r²SCAN+U predicts that CsLiCeCl5 (C2/c, #15) has a mean Bader basin volume (Cs) of 39.6 Å³, a mean Bader basin volume (Li) of 3.9 Å³, a mean Bader basin volume (Ce) of 20.1 Å³ and a mean Bader basin volume (Cl) of 38.0 Å³.

r²SCAN+rVV10 gives C13H18N2O3 (P21) a mean Bader basin volume (C) of 9.0 Å³, a mean Bader basin volume (H) of 6.6 Å³, a mean Bader basin volume (O) of 14.4 Å³ and a mean Bader basin volume (N) of 12.6 Å³.

r²SCAN gives Ba2RhO5 (Pnma, #62) a mean Bader basin volume (Ba) of 22.4 Å³, a mean Bader basin volume (Rh) of 9.6 Å³ and a mean Bader basin volume (O) of 13.0 Å³.

r²SCAN predicts that Ba2YPdO6 (Fm-3m, #225) has a mean Bader basin volume (Ba) of 22.5 Å³, a mean Bader basin volume (Y) of 11.6 Å³, a mean Bader basin volume (Pd) of 10.1 Å³ and a mean Bader basin volume (O) of 13.1 Å³.

r²SCAN+rVV10 predicts that C13H10Cl2N2O (P-1, #2) has a mean Bader basin volume (C) of 9.2 Å³, a mean Bader basin volume (H) of 6.0 Å³, a mean Bader basin volume (O) of 17.6 Å³, a mean Bader basin volume (N) of 18.1 Å³ and a mean Bader basin volume (Cl) of 29.7 Å³.

r²SCAN predicts that Ni2Rh9Pt (P4/mmm, #123) has a mean Bader basin volume (Ni) of 10.4 Å³, a mean Bader basin volume (Rh) of 13.9 Å³ and a mean Bader basin volume (Pt) of 15.6 Å³.

r²SCAN+rVV10 predicts that C20H18N4O15P2V4 (P-1, #2) has a mean Bader basin volume (N) of 12.6 Å³, a mean Bader basin volume (H) of 5.5 Å³, a mean Bader basin volume (V) of 7.6 Å³, a mean Bader basin volume (C) of 10.1 Å³, a mean Bader basin volume (P) of 2.8 Å³ and a mean Bader basin volume (O) of 17.1 Å³.

r²SCAN predicts that LaY2ScIn4 (R-3m, #166) has a mean Bader basin volume (La) of 25.0 Å³, a mean Bader basin volume (Y) of 18.6 Å³, a mean Bader basin volume (Sc) of 15.0 Å³ and a mean Bader basin volume (In) of 34.1 Å³.

r²SCAN+U predicts that Cu2CoB2O6 (P2_1/c, #14) has a mean Bader basin volume (Cu) of 9.8 Å³, a mean Bader basin volume (Co) of 9.5 Å³, a mean Bader basin volume (B) of 1.5 Å³ and a mean Bader basin volume (O) of 12.9 Å³.

r²SCAN gives BaOsO5 (Imm2) a mean Bader basin volume (Ba) of 26.1 Å³, a mean Bader basin volume (Os) of 10.1 Å³ and a mean Bader basin volume (O) of 17.6 Å³.

r²SCAN+U predicts that Rb2PuBr6 (P2_1/c, #14) has a mean Bader basin volume (Rb) of 30.4 Å³, a mean Bader basin volume (Pu) of 19.0 Å³ and a mean Bader basin volume (Br) of 42.6 Å³.

r²SCAN predicts that Ag8Te3Se (P1, #1) has a mean Bader basin volume (Ag) of 20.3 Å³, a mean Bader basin volume (Te) of 30.9 Å³ and a mean Bader basin volume (Se) of 25.2 Å³.

r²SCAN predicts that Na2GaBSe4 (I-4) has a mean Bader basin volume (Na) of 10.4 Å³, a mean Bader basin volume (Ga) of 14.7 Å³, a mean Bader basin volume (B) of 6.9 Å³ and a mean Bader basin volume (Se) of 35.6 Å³.

r²SCAN predicts that NbV2Rh3 (P4/mmm, #123) has a mean Bader basin volume (Nb) of 13.9 Å³, a mean Bader basin volume (V) of 9.7 Å³ and a mean Bader basin volume (Rh) of 17.5 Å³.

r²SCAN gives indium (P4_132, #213) a mean Bader basin volume (In) of 27.1 Å³.

r²SCAN+rVV10 predicts that C4H10SeSn (P2_1/c, #14) has a mean Bader basin volume (Sn) of 18.1 Å³, a mean Bader basin volume (C) of 13.1 Å³, a mean Bader basin volume (H) of 7.0 Å³ and a mean Bader basin volume (Se) of 29.1 Å³.

r²SCAN predicts that Dy2Cr2C3 (C2/m, #12) has a mean Bader basin volume (Dy) of 15.7 Å³, a mean Bader basin volume (Cr) of 10.7 Å³ and a mean Bader basin volume (C) of 13.7 Å³.

r²SCAN gives K2Rh2SnO6 (C2/m) a mean Bader basin volume (K) of 18.1 Å³, a mean Bader basin volume (Rh) of 12.6 Å³, a mean Bader basin volume (Sn) of 10.7 Å³ and a mean Bader basin volume (O) of 13.3 Å³.

r²SCAN+rVV10 predicts that PaSe5 (Cmcm, #63) has a mean Bader basin volume (Pa) of 19.7 Å³ and a mean Bader basin volume (Se) of 30.8 Å³.

r²SCAN predicts that La4Ru3 (C2/m, #12) has a mean Bader basin volume (La) of 24.2 Å³ and a mean Bader basin volume (Ru) of 25.4 Å³.

r²SCAN predicts that Ba2ScPt4Sn3 (P-4m2, #115) has a mean Bader basin volume (Ba) of 25.6 Å³, a mean Bader basin volume (Sc) of 12.7 Å³, a mean Bader basin volume (Pt) of 28.2 Å³ and a mean Bader basin volume (Sn) of 21.7 Å³.

r²SCAN predicts that La2MgCo (P4/mmm, #123) has a mean Bader basin volume (La) of 27.3 Å³, a mean Bader basin volume (Mg) of 30.4 Å³ and a mean Bader basin volume (Co) of 24.6 Å³.

r²SCAN gives Cu(O2)(SeO3) (P2_1/c, #14) a mean Bader basin volume (Cu) of 10.7 Å³, a mean Bader basin volume (Se) of 14.3 Å³ and a mean Bader basin volume (O) of 13.2 Å³.

r²SCAN gives Y3RuGe2 (Pnma, #62) a mean Bader basin volume (Y) of 17.2 Å³, a mean Bader basin volume (Ru) of 24.9 Å³ and a mean Bader basin volume (Ge) of 30.8 Å³.